Computed values

formula	system	functional	remark	log10 of the net rate per site in s⁻¹ at 150 °C, ignoring competing reactions	log10 of the net rate per site in s⁻¹ at 250 °C, ignoring competing reactions	log10 of the net rate per site in s⁻¹ at 350 °C, ignoring competing reactions
wurtzite CoO(0001) with 5.7 bridging OH per nm² (a model of cobalt's native oxide)	reaction [C5H7O2]* + Hf(NMe2)4 → NMe2* + [C5H7O2]Hf(NMe2)3* (Hf(NMe2)4 = tetrakis(dimethylamido)hafnium) at a full inhibitor layer of acetylacetone (enol) (bound by Hacac + OH* → C5H7O2* + H2O; 2.8 per nm²), 1.40 nm² cell, gas at 10 Pa	transition-state theory on optB88-vdW//r²SCAN+rVV10	not checked against measurements; a higher saddle may lie on the way; a surface atom is drawn up, over an unknown barrier; an unconfirmed saddle; other bonds change too; this method nearly closes the oxide's gap; with estimated vibrations	-34.9	-29.3	-25.4